First-principles data

r2SCAN+rVV10 gives the reaction C5H7O2* + H2O → Hacac + OH* at a full inhibitor layer of acetylacetone (enol) (bound by Hacac + OH* → C5H7O2* + H2O; 3.3 per nm²) on amorphous HfO2 with 6.7 OH per nm² (1.19 nm² cell) (remark: one patch of a glass that a learned potential made) an interatomic distance across the newly formed O–Hf bond in the relaxed product of 2.02 angstrom.